DFT results

optPBE-vdW gives SrSbBiO6 (P312, No. 149) an elastic constant C13 of 46.64 GPa, an elastic constant C33 of 85.95 GPa, an elastic constant C44 of 37.28 GPa, a Poisson's ratio (Hill average) of 0.293, a longitudinal speed of sound in a polycrystal of 4.750 km/s and a transverse speed of sound in a polycrystal of 2.570 km/s.
LDA gives Bi2STeBr2 (P3m1) an elastic constant C13 of 17.28 GPa, an elastic constant C33 of 33.45 GPa, an elastic constant C44 of 12.61 GPa and a Poisson's ratio (Hill average) of 0.283.
PBEsol gives VMnIn (I4mm, No. 107) an elastic constant C13 of 126.9 GPa, an elastic constant C33 of 210.8 GPa, an elastic constant C44 of 87.21 GPa, a Poisson's ratio (Hill average) of 0.297, a longitudinal speed of sound in a polycrystal of 5.669 km/s and a transverse speed of sound in a polycrystal of 3.048 km/s.
PBEsol gives TaCuZn2 (P4/mmm) an elastic constant C13 of 129.6 GPa, an elastic constant C33 of 180.9 GPa, an elastic constant C44 of 115.2 GPa, a Drude plasma energy (mean over directions) of 6.113 eV, a Drude plasma energy (in the basal plane) of 6.695 eV and a Drude plasma energy (along c) of 4.738 eV.
HSE06 predicts that Mo2SnC (P-6m2, No. 187) has an elastic constant C13 of 133.2 GPa, an elastic constant C33 of 396.5 GPa, an elastic constant C44 of 120.3 GPa, a Poisson's ratio (Hill average) of 0.282, a longitudinal speed of sound in a polycrystal of 6.172 km/s and a transverse speed of sound in a polycrystal of 3.400 km/s.
PBEsol predicts that Mg4ZnO5 (R-3m) has an elastic constant C13 of 79.16 GPa, an elastic constant C33 of 340.1 GPa, an elastic constant C44 of 92.89 GPa, a Poisson's ratio (Hill average) of 0.233, a longitudinal speed of sound in a polycrystal of 8.506 km/s and a transverse speed of sound in a polycrystal of 5.019 km/s.
HISS gives KAuO (I4/mmm, No. 139) an elastic constant C13 of 16.61 GPa, an elastic constant C33 of 57.13 GPa, an elastic constant C44 of 9.83 GPa, a Poisson's ratio (Hill average) of 0.303, a longitudinal speed of sound in a polycrystal of 2.943 km/s and a transverse speed of sound in a polycrystal of 1.565 km/s.
PBEsol predicts that Zr2Ru (I4/mmm, No. 139) has an elastic constant C13 of 99.17 GPa, an elastic constant C33 of 217.0 GPa, an elastic constant C44 of 66.48 GPa, a Drude plasma energy (mean over directions) of 4.668 eV, a Drude plasma energy (in the basal plane) of 5.241 eV and a Drude plasma energy (along c) of 3.231 eV.
PBEsol predicts that TiMo3 (P4/mmm, No. 123) has an elastic constant C13 of 147.9 GPa, an elastic constant C33 of 369.4 GPa, an elastic constant C44 of 76.58 GPa, a Poisson's ratio (Hill average) of 0.320, a longitudinal speed of sound in a polycrystal of 6.253 km/s and a transverse speed of sound in a polycrystal of 3.215 km/s.
LDA gives LiAgAl2Te4 (I-4, No. 82) an elastic constant C13 of 36.29 GPa, an elastic constant C33 of 54.44 GPa, an elastic constant C44 of 21.26 GPa, a Poisson's ratio (Hill average) of 0.338, a longitudinal speed of sound in a polycrystal of 3.588 km/s and a transverse speed of sound in a polycrystal of 1.777 km/s.
PBEsol predicts that LiZn2GaO4 (I-42m, No. 121) has an elastic constant C13 of 106.3 GPa, an elastic constant C33 of 151.6 GPa, an elastic constant C44 of 71.63 GPa, a Poisson's ratio (Hill average) of 0.338, a longitudinal speed of sound in a polycrystal of 5.903 km/s and a transverse speed of sound in a polycrystal of 2.923 km/s.
PBEsol gives SnInSeS (R3m, No. 160) an elastic constant C13 of 45.21 GPa, an elastic constant C33 of 112.1 GPa, an elastic constant C44 of 11.92 GPa, a Poisson's ratio (Hill average) of 0.400, a longitudinal speed of sound in a polycrystal of 3.346 km/s and a transverse speed of sound in a polycrystal of 1.364 km/s.